r2SCAN predicts that a Ga atom (bonded to 5 O at 1.85 to 2.02 Å) in InGaZnO4 in the amorphous state (defect-free quenched configuration #6) (remark: such values missed their lab check; a learned potential made the glass) has a ⁷¹Ga NMR quadrupolar coupling parameter C_Q of -8.2 MHz and an asymmetry ηQ of the quadrupole coupling tensor of 0.46.
transition-state theory on r2SCAN+rVV10 predicts that RuO4 adsorbed on a full inhibitor layer of 1,2,4-triazole (bound by triazole → C2H3N3*; 3.8 per nm²) on bare Ru(0001) (1.57 nm² cell) (remark: not checked against measurements; with estimated vibrations) has an Arrhenius activation energy Ea,des for desorption of the intact molecule, T = 250 °C of 2.86 eV, a lg(A/s⁻¹) for desorption of the undissociated molecule, T = 250 °C of 17.2, a log10 k_des (k_des in s⁻¹) for desorption of the intact molecule at 150 °C of -16.9, a log10 k_des (k_des in s⁻¹) for desorption of the intact molecule at 250 °C of -10.3 and a log10 k_des (k_des in s⁻¹) for desorption of the intact molecule at 350 °C of -5.9.
transition-state theory on optB88-vdW//r2SCAN+rVV10 predicts that the reaction MoO2(acac)2 → MoO(acac)2* + O* (MoO2(acac)2 = bis(acetylacetonato)dioxomolybdenum) at a full inhibitor layer of bis(dimethylamino)dimethylsilane (bound by SiMe2(NMe2)2 → SiC6H17N2* + ½ H2; 2.0 per nm²) on pristine Mo(110) (1.54 nm² slab cell, gas phase at 10 Pa) (remark: not checked against measurements; from a constrained structure, not a true saddle; the adsorbed precursor is ionized, so this holds only at about one per cell; the inhibitors move aside, over an unknown barrier; the product can fall back, so it assumes a further step that takes 1 s; the rate leaves out the wait in a deeper state, so may be far too fast; the top may be a constrained point on the way into the layer; with estimated vibrations) has a log10 of the net turnover frequency in s⁻¹ at 150 °C, neglecting competing reactions of -5.0, a log10 of the net turnover frequency in s⁻¹ at 250 °C, neglecting competing reactions of -6.7 and a log10 of the net turnover frequency in s⁻¹ at 350 °C, neglecting competing reactions of -8.5.
harmonic transition-state theory on RPBE//rev-vdW-DF2 predicts that the reaction AlH(CH3)Cl* → Al(CH3)Cl* + H* on Al-terminated RuAl(100) has a log10 of the forward rate coefficient in s⁻¹ at 200 °C of 4.3, a log10 of the forward rate coefficient in s⁻¹ at 300 °C of 5.9, a log10 of the forward rate coefficient in s⁻¹ at 400 °C of 7.1, a log10 of the reverse rate coefficient in s⁻¹ per surface site at 300 °C, for unit coverages of the reacting species of 11.2 and a log10 of the reaction probability per gas-surface collision at 300 °C of 0.0.
transition-state theory on HSE06-D3(BJ)//r2SCAN+rVV10 predicts that the reaction [C2H3O2]* + Mo(C6H6)2 → [C2H3O2]Mo(C6H6)* + C6H6 at a full inhibitor layer of acetic acid (bound by AcOH + OH* → C2H3O2* + H2O; 3.4 per nm²) on amorphous SiO2 with 4.1 OH per nm² (1.45 nm² cell, gas at 10 Pa) (remark: not checked against measurements; a structure isn't fully relaxed; from a constrained structure, not a true saddle; one patch of a glass that a learned potential made; the slab has a lower form; with estimated vibrations) has a log10 of the reactive sticking probability at 250 °C of -19.2.
r2SCAN+rVV10 predicts that a Br atom (bonded to Ge; one of 4 alike) of gaseous germanium tetrabromide (GeBr4) (isolated molecule) has a bond distance R(Br–Ge) of 2.28 Å.
scalar-relativistic MP2 gives an isolated pair of neutral Be and Ag atoms (lowest electronic state found, classical scattering by the repulsive part of the potential, by centre-of-mass energy) (remark: not checked against measurements) a cross section for momentum transfer at an energy of 100 eV of 2.27 Å², a cross section for momentum transfer at an energy of 300 eV of 1.26 Å², a cross section for momentum transfer at an energy of 1000 eV of 0.554 Å² and a cross section for momentum transfer at an energy of 3000 eV of 0.233 Å².
HSE06 ΔSCF on r2SCAN+rVV10 geometries predicts that an O atom (bonded to Mo) of intact adsorbed MoOCl4 on OH-terminated amorphous HfO2 (6.7 OH nm⁻²) (0.84 nm⁻² coverage) (remark: its lab check passed, but had no case like this; one small patch, and a learned potential made the glass; at best metastable, as a reacted form is lower; a bond of the surface opens; less sure, as electrons probably drifted into a level that the hole pulls down) has an EB(O 1s) (adsorbate-free surface E_vac = 0, calibrated to one experimental line) of 536.45 eV and a XPS chemical shift of O 1s from the substrate component of 2.10 eV.